Calculated properties

Formula	Case	Method	Remark	log10 of the site-normalised net rate (s⁻¹) at 150 °C, parallel reactions not considered	log10 of the site-normalised net rate (s⁻¹) at 250 °C, parallel reactions not considered	log10 of the site-normalised net rate (s⁻¹) at 350 °C, parallel reactions not considered
amorphous HfO₂ with 6.7 OH/nm²	reaction Hf(NMe2)4 → HfC8H24N4(H)* (in which the surface's O-H bond parts, with what it took from the surface in brackets; Hf(NMe2)4 = tetrakis(dimethylamido)hafnium) at a full inhibitor layer of imidazole (bound by imidazole + OH* → C3H3N2* + H2O; 3.3 per nm²), lateral cell area 1.19 nm², under 10 Pa of gas	transition-state theory on r²SCAN+rVV10	not checked against measurements; from a constrained structure, not a true saddle; one patch of a glass that a learned potential made; the product can fall back, so it assumes a further step that takes 1 s; the true top may be higher; with estimated vibrations	-0.1	-4.1	-6.8